NH2/NH-terminated β-Si3N4(0001) (6.0 NH2/nm², 6.0 NH/nm²), etch step (*N)2(*NH)Si(OCH3) + HF(g) → (*N)2(*NH)SiF + CH3OH(g) (HF replacing OCH3), supercell cross-section 1.50 nm² by RPBE//r2SCAN+rVV10 (remark: r2SCAN+rVV10 missed its lab check on barriers) → activation energy E_a with respect to the adsorbed reactant state 1.88 eV, transition-state energy minus the sum of the isolated reactant energies 1.54 eV, E_a,rev (from adsorbed products) 2.39 eV
Mo(110), with half a layer of O in threefold hollows (2×1), C atom (in C5MoO5; bonded to O and Mo, and to Mo of the surface) of reacted Mo(CO)6 (split into C5MoO5 (on Mo and O) and CO (on Mo)), coverage 0.89 per nm² by r2SCAN+rVV10 (remark: other products may be lower) → C–O bond length 1.18 angstrom, C–Mo bond length 2.00 angstrom, r(C_ads–Mo_surf) 2.46 angstrom, height above the topmost non-hydrogen atom of the adsorbate-free surface 1.1 angstrom
the reaction cyclo[CH(SiH)CHCHCHCH]* → (Cp)* + SiH* on Si-terminated TiSi(210) (axes b < c < a) by rev-vdW-DF2 (remark: not checked against measurements) → surface reaction energy ΔE, each adsorbate in its own cell -0.37 eV
gaseous SnCl3(OAc), name: (acetato)trichlorotin by ωB97M-V//ωB97X-D3(BJ) → ΔE for cation relaxation from the neutral equilibrium structure to a rearranged structure -1.17 eV, energy of the optimised anion relative to the vertically formed anion -1.43 eV